DFT results

tetragonal gamma-lithium aluminate, (001) slab, 4.7 Å film / PET-MAD-S 1.6 (machine-learned potential) / surface energy 1.8 J/m^2
RuSn2 [I4/mcm, tetragonal], (101) slab, 8.5 Å film / PBEsol / surface energy 1.1 J/m^2